| formula | symmetry | case | functional | remark | result |
|---|---|---|---|---|---|
| Li₂TaPO₆ | R-3 | - | DFT-PBE | - | direction-averaged hole mass mh (harmonic mean) 2.764 m_0 |
| NaYF₄ (sodium yttrium tetrafluoride) | R-3m | - | DFT (LDA) | doubtful | direction-averaged hole mass mh (harmonic mean) 2.093 m_0 |
| ordered W₀.₅Mo₀.₅Te₂ | P-6m2 | pressure: 1.5 GPa | DFT (LDA) | doubtful | direction-averaged hole mass mh (harmonic mean) 1.235 m_0 |
| HfTiI8 | P2 | +0.5% uniaxial strain along [100] | PBE+D3(BJ) | - | direction-averaged hole mass mh (harmonic mean) 0.577 m_0; ΔE vs. the undeformed cell 0.082 meV per atom; axial stress under uniaxial loading (tensile positive) 0.162 GPa |